r²SCAN+rVV10 run on Pd5BiSe2 in I4/mmm, #139 finished: second-order elastic constant C11 = 94.6 GPa, second-order elastic constant C12 = 26.6 GPa, second-order elastic constant C13 = 39.3 GPa, second-order elastic constant C33 = 51.8 GPa, second-order elastic constant C44 = 22.8 GPa, second-order elastic constant C66 = 14.4 GPa
r²SCAN run on YNiCu2 in R3m, #160 finished: dNN(Ni–Cu) = 2.38 angstrom, minimum Cu–Cu interatomic distance = 2.43 angstrom, dNN(Y–Cu) = 2.74 angstrom
r²SCAN run on Ag3In in Pmm2, #25 finished: worst-axis ρ0λ = 12.0 ×10⁻¹⁶ Ω m²
r²SCAN+U shifted to the HSE06 gap run on CeAc3O6 in R-3, #148 finished: calculated E_onset − Eg = 1.48 eV, energy at which direct absorption first reaches 10 per micrometre = 6.39 eV, linear absorption coefficient (direct transitions, 589 nm) = 0.042 per μm, ideal solar cell efficiency for a 0.5 μm thick absorber with direct absorption only = 2.5 %
r²SCAN+rVV10 run on Sr3InO in P6_3/mmc, #194 finished: net spin moment = 0.16 μB/atom
r²SCAN run on MgRuZn2 in P4/mmm, #123 finished: N(EF) = 0.42 per eV per atom
r²SCAN+rVV10 shifted to the HSE06 gap run on CsCuInCl6 in C2 finished: static refractive index n(0) = 1.68, optical permittivity ε_opt = 2.84, RI at 589 nm = 1.72, long-wavelength refractive-index anisotropy = 0.090, birefringence at a wavelength of 589 nm = 0.110, Vd = 27
r²SCAN run on SrPtGa3 in Cmcm, #63 finished: absorptive part of the interband relative permittivity at 0.5 eV = 61, absorptive part of the interband relative permittivity at 0.75 eV = 55, absorptive part of the interband relative permittivity at 1 eV = 38, absorptive part of the interband relative permittivity at 1.25 eV = 30, absorptive part of the interband relative permittivity at 1.5 eV = 26, absorptive part of the interband relative permittivity at 2 eV = 22
r²SCAN run on Li2PdAl in F-43m, #216 finished: second-order elastic constant C11 = 94.8 GPa, second-order elastic constant C12 = 62.5 GPa, second-order elastic constant C44 = 51.8 GPa
r²SCAN shifted to the HSE06 gap run on RbPd2F5 in Imma, #74 finished: static refractive index n(0) = 1.75, optical permittivity ε_opt = 3.06, RI at 589 nm = 1.82, long-wavelength refractive-index anisotropy = 0.078, birefringence at a wavelength of 589 nm = 0.090, energy at which direct absorption first reaches 1 per micrometre = 2.74 eV
r²SCAN run on LaPd4Sb in Cmmm, #65 finished: Sb quadrupolar coupling magnitude = 70.0 MHz, highest NQR transition frequency for Sb = 19.6 MHz
r²SCAN run on AgGa2S4 in P-42m finished: absorptive part of the interband relative permittivity at 3 eV = 0.27, absorptive part of the interband relative permittivity at 5 eV = 4.6
r²SCAN run on V3Zn3Al in P63/m finished: vanadium 3d density of states at the Fermi energy per eV per vanadium atom = 1.06, zinc 3d density of states at the Fermi energy per eV per zinc atom = 0.010, aluminum 3p density of states at the Fermi energy per eV per aluminum atom = 0.20
r²SCAN run on CaAuGa in Pnma, #62 finished: dNN(Au–Ga) = 2.64 angstrom, dNN(Ca–Au) = 3.08 angstrom
HSE run on BaMgHgBi2 in P3m1 finished: calculated energy band gap = 0.00 eV
r²SCAN run on Ca3Al2Ge2 in C2/m finished: principal component of the electric field gradient at the aluminum site = 1.19 ×10²¹ V/m², EFG asymmetry (Al) = 0.22, Al quadrupolar coupling magnitude = 4.22 MHz, highest NQR transition frequency for Al = 1.25 MHz, principal component of the electric field gradient at the germanium site = 11.6 ×10²¹ V/m², EFG asymmetry (Ge) = 0.00